DFT results

m-ZrO$_2$, (010) surface, d$_{slab}$ = 5.2 Å by HSE06@PBE => computed bandgap 3.69 eV [measured: bulk ZrO2 (monoclinic, P21/c): band gap 5.83 eV (direct)]
ordered MoS$_{0.25}$Se$_{0.25}$Te$_{1.5}$ [P3m1], neutral S antisite on the Mo site (S$_{Mo}$) (site 4 of 4), 36-site supercell, all Δμ = 0 relative to the elemental phases by rev-vdW-DF2 => defect formation energy 4.08 eV
ordered In$_{0.4}$Ga$_{0.6}$As [Cm], Si incorporated on the In sublattice (Si$_{In}$) (site 1 of 2), on 1 of 6 sublattice sites by PET-MAD-S 1.6 (machine-learned potential) => substitution energy 0.50 eV
MgCu$_2$ [R$\bar{3}$m], Fe incorporated on the Cu sublattice (Fe$_{Cu}$) (site 2 of 2), doped with 25% iron and biaxially strained by -1.5% in the (111) plane by PBEsol => N(E) within ~0.4 eV of E$_F$ 0.798 states/eV per atom, spin polarization P close to the Fermi level -56.95 %, total spin magnetic moment of the cell 2.191 μ_B, highest spin moment of any atom 2.219 μ_B
ordered Mg$_{0.75}$Zn$_{0.25}$Se [R$\bar{3}$m], (11$\bar{2}$0) surface, d$_{slab}$ = 9.6 Å by PBEsol => valence band maximum below the vacuum level 4.90 eV
Sn2GeSi [R3m], In substituting for Sn (next to 1 Si and 3 Sn), 1 in 14 by PBE => N(E) within ~0.4 eV of E$_F$ 0.222 states/eV per atom
KCaCO$_3$F [P$\bar{6}$m2], (11$\bar{2}$0) surface, d$_{slab}$ = 5.2 Å by r2SCAN => E$_{surf}$ 0.52 J m-2
VWSi4 [Cmmm] by vdW-DF-cx => N(E) within ~0.2 eV of E$_F$ 0.328 states/eV per atom
Ge, (110) surface, 10.2 Å thick hydrogen-passivated film by r2SCAN+rVV10 (remark: doubtful: it includes the strain energy of another functional's geometry) => γ (relative to bulk and molecular H$_2$) 0.443 J m-2
LaLuO$_3$ [P3m1], (11$\bar{2}$0) surface, d$_{slab}$ = 7.5 Å by HSE06@PBE => electron affinity 1.12 eV
half-Heusler ScNiSb [F-43m], (110) surface, 14.9 Å film by PBEsol+U (remark: doubtful: it includes the strain energy of another functional's geometry) => E$_{surf}$ 1.56 J m-2
LiScS2 [R-3m], (11-20) surface, 7.4 Å film by PBE => computed bandgap 2.01 eV
InSb, (110) surface, d$_{slab}$ = 18.2 Å by LDA => electron affinity 4.32 eV [measured: electron affinity 4.59 eV (single crystal, (110) face, photoelectric threshold minus gap)]
ordered MoSSe$_{0.5}$Te$_{0.5}$ [P3m1], Sb incorporated on the Se sublattice (Sb$_{Se}$), on 1 of 4 sublattice sites by PBE+D3(BJ) => substitution energy 1.61 eV
CsSbP$_2$O$_8$ [P$\bar{3}$], N incorporated on the O sublattice (N$_{O}$) (4-fold site), N doping level: 4.17% by r2SCAN => a 4.849 Å, unit cell dimension c 9.321 Å, average distance from the dopant site to its nearest neighbor 1.582 Å, ΔV$_{atom}$/V$_{atom}$ 0.968 %
Ir, neutral N interstitial defect (N$_{i}$), 27-atom host supercell by PBEsol => displacement d$_{max}$ of the most displaced host atom 0.205 Å
ordered Ga$_{0.5}$Al$_{0.5}$P [R3m], neutral Al antisite on the Ga site (Al$_{Ga}$), 28-site supercell, all Δμ = 0 relative to the elemental phases by PBEsol => defect formation energy -0.34 eV
Si$_7$C [P$\bar{4}$3m], neutral Si antisite on the C site (Si$_{C}$), 32-atom host supercell by GFN1-xTB (tight binding) => N(E) within ~0.4 eV of E$_F$ 0.127 states/eV per atom
PdNiSi$_2$ [Pmn2$_1$], neutral Si antisite on the Ni site (Si$_{Ni}$), 32-atom host supercell by PBEsol => N(E) within ~0.4 eV of E$_F$ 0.347 states/eV per atom
thortveitite-type In$_2$Ge$_2$O$_7$, (110) surface, d$_{slab}$ = 16.0 Å by optB86b-vdW => valence band maximum below the vacuum level 7.55 eV
Cs$_2$SnBr$_2$ClI$_3$ [Fmm2] by PBE => maximum zone-centre phonon frequency ω$_{max}$ of the modelled cell 251.7 cm^-1, ΔE$_{mix}$ vs. Fmm2 Cs$_2$SnCl$_3$I$_3$ and Fmm2 Cs$_2$SnBr$_3$I$_3$ 0.077 meV per atom
Cs$_2$HfF$_6$ [P$\bar{3}$], neutral missing F atom (v$_{F}$), 27-atom host supercell by PBE => computed largest energy gap near the Fermi level 5.751 eV, computed energy of the lowest unoccupied state relative to the highest occupied state 0.954 eV
Na2Bi2S3Te [Cm], (010) surface, 10.4 Å film by PBE => valence band maximum below the vacuum level 4.73 eV
Sr$_2$CN$_2$Cl$_2$ [C2/m], S incorporated on the N sublattice (S$_{N}$), S doping level: 12.5% by PBE0@PBE (remark: doubtful) => computed largest energy gap near the Fermi level 2.798 eV
Cu$_2$Ag$_2$In$_3$Sn [Pmm2] by PET-OMat-S (machine-learned potential) => E$_f$ 0.04 eV atom⁻¹
D011 NiAl$_3$ by PBEsol (remark: doubtful: it includes the strain energy of another functional's geometry) => E$_f$ -0.42 eV atom⁻¹ [measured: formation enthalpy -150.7 kJ/mol (ε)]
SrTiO$_3$ [P4/mmm], P incorporated on the O sublattice (P$_{O}$) (site 2 of 2), +1% (001) epitaxial strain, dopant fraction 1/18 by PBEsol => a 3.935 Å, unit cell dimension c 4.061 Å, ⟨d$_{NN}$⟩ (dopant site, 2-fold coordination) 2.330 Å, ΔV$_{atom}$/V$_{atom}$ 4.838 %
NiZnAl$_4$ [I422] by LDA => N(E) within ~0.4 eV of E$_F$ 0.371 states/eV per atom
wurtzite AlN [P63mc], neutral H interstitial, 48-atom cell, N-rich by r2SCAN (remark: doubtful: it includes the strain energy of another functional's geometry) => defect formation energy 2.96 eV
hcp Cd [P63/mmc], (0001) surface, 11.3 Å film by PBEsol+SOC (remark: doubtful: the k-mesh, or the interpolation on it, may be too coarse) => E$_{vac}$ − E$_F$ 4.13 eV [measured: Cd (hexagonal close-packed, P63/mmc): work function 4.07 eV (photoelectric)]
ordered W$_{0.5}$Mo$_{0.5}$STe [P3m1], vanadium incorporated on the W sublattice, on 1 of 4 sublattice sites by LDA (remark: doubtful: it includes the strain energy of another functional's geometry) => substitution energy -0.78 eV
InAlN2 [Cm], (010) surface, 5.0 Å film by HSE06@PBE => computed bandgap 1.80 eV [measured: Al0.5In0.5N (alloy, wurtzite, P63mc): optical gap 2.56 eV (film, sputtered on sapphire, degenerate n-type 10^20-10^21 cm-3, Burstein-Moss shifted)]